Calculated properties

## Ga₂HgO₂Se₂ in P1, No. 1
DFT-PBEsol results
remark: doubtful
orientationally averaged effective hole mass (harmonic average): 1.059 m0

## FeNiPt₂ in P4/mmm, No. 123, biaxial ε∥ = +1.5%, (001) plane
EAM (force field) results
energy difference ΔE with respect to the unstrained lattice: 1.805 meV atom⁻¹
average in-plane stress (tensile positive): 1.390 GPa

## P₂PbZn in Aem2, No. 39
DFT (LDA) results
remark: doubtful: it includes the strain energy of another functional's geometry
ΔEf: 0.03 eV/atom

## GeHfNbSi in P2₁/m, No. 11
DFT-r2SCAN results
average distance from the Nb site to its 7 nearest neighbors: 2.704 Å

## BaO₃Sr₃ in Imm2, No. 44, biaxial ε∥ = +1%, (001) plane
DFT-HSE06 results
calculated lowest direct bandgap: 0.612 eV

## Pb₇Se₈Sn in Fm3̄m, No. 225, +1% biaxial (001) strain at constant perpendicular cell length
DFT-HSE06 results
calculated energy gap: 0.43 eV

## CN₂Nb₂W₂ in P1, No. 1
PET-MAD-S 1.6 (machine-learned potential) results
ΔEf: -0.52 eV/atom

## AgCl₆FrGaK in F4̄3m, No. 216
SCAN results
me*: 0.29 m0

## As₃Cd₂Ge₂K in R3̄m, No. 166
DFT-HSE06 results
calculated energy gap: 0.00 eV

## AsCd₂GeP₃Sn in Pc, No. 7
DFT-PBEsol results
ΔEf: -0.03 eV/atom

## GeS₂ in P4₁2₁2, No. 92
DFT-PBEsol results
ΔEf: -0.28 eV/atom
experimental value: GeS2 (phase not stated): formation enthalpy = -125.4 kJ/mol (298 K)

## Sn4GeSi3 in Cm, +0.8% biaxial strain in the (001) plane
DFT-PBEsol results
atomic volume: 27.4 Å³/atom